r²SCAN+rVV10 on rev-vdW-DF2 geometries gives an ordered monolayer of the silanetriol C6H7F9O3Si (O-H* + R-Si(OH)3 → O-Si(OH)2R* + H2O, R = 1H,1H,2H,2H-perfluorohexyl) on hydroxylated α-Al2O3(0001), with 15.3 bridging OH per nm² (remark: this kind of calculation missed its lab check; the silanes aren't cross-linked) a surface density that minimises the energy per molecule, of the two values 2.56 and 3.41 of 3.41 molecules/nm².

optB88-vdW on rev-vdW-DF2 geometries predicts that an ordered monolayer of the carboxylic acid C13H23F3O2 (R-COOH → RCOO* + H*, R = 12,12,12-trifluorododecyl, H* on a surface anion) on pristine anatase TiO2(101) (remark: this kind of calculation missed its lab check; at one density or more, protons moved, so the layer isn't quite the equation's product) has a grafting density giving the lowest per-molecule energy (of 2.58, 3.45 and 3.88) of 3.45 molecules/nm².

rev-vdW-DF2 gives an ordered monolayer of the sulfonic acid C10H5F17O3S (R-SO3H → RSO3* + ½ H2, R = 1H,1H,2H,2H-perfluorodecyl) on clean Au(111) single-crystal surface (remark: this kind of calculation missed its lab check; without the herringbone reconstruction) a grafting density giving the lowest per-molecule energy (of 2.29, 2.75 and 3.43) of 3.43 molecules/nm².

BEEF-vdW on rev-vdW-DF2 geometries predicts that an ordered monolayer of the carboxylic acid C12H24O3 (R-COOH → RCOO* + H*, R = 11-hydroxyundecyl, H* on a surface anion) on clean AlN(10-10) surface (remark: this kind of calculation missed its lab check) has a grafting density giving the lowest per-molecule energy (of 2.59, 3.24 and 4.32) of 3.24 molecules/nm².